Ba₂Sr₂AsSe₂I (space group P2/m)
functional: DFT (PBEsol)
calculated bandgap: 0.4 eV

ordered Cd₀.₅Zn₀.₅Se₀.₇₅Te₀.₂₅ (space group C2)
functional: HSE06 hybrid DFT
calculated bandgap: 1.7 eV

antiperovskite Sr3SnO (space group Pm-3m), +2.4% biaxial strain in the (001) plane, other dimensions held
functional: DFT (PBEsol)
calculated bandgap: 0.0 eV

Sr₂CN₂ClBr (space group Cm)
functional: DD-r2SCANH
calculated bandgap: 6.8 eV

ScPt₂Ni (space group Cmmm)
functional: MS-B86bl
calculated bandgap: 0.0 eV

Sc9Hf2Zr (space group Immm)
functional: TM
calculated bandgap: 0.0 eV

B₃N₂As (space group P3m1), at p = 6 GPa
functional: GFN1-xTB (tight binding)
calculated bandgap: 1.0 eV

ordered CdS₀.₂₅Se₀.₂₅Te₀.₅ (space group I4̄2m)
functional: revPBE0
calculated bandgap: 2.0 eV

Cd2ZnSTe2 (space group Cm)
functional: GLLB-SC
calculated bandgap: 1.4 eV

Na₃H₂F (space group I4/mmm)
functional: vdW-DF
calculated bandgap: 4.1 eV

Mo₃S₂Se₂Te₂ (space group P3m1)
functional: rVV10
calculated bandgap: 0.0 eV

ZrGeO4 (space group I41/a), +1.5% biaxial strain in the (001) plane
functional: HSE06 hybrid DFT
calculated bandgap: 5.6 eV